{"compound": "α-alumina", "system": "defect pair of a substitutional C impurity at the O site and Cu at an interstitial site (C_O–Cu_i), charge -1, C1 symmetry", "method": "PBEsol at r2SCAN's lattice", "average C–Al bond length over 3 bonds to the defect C [Å]": 1.890}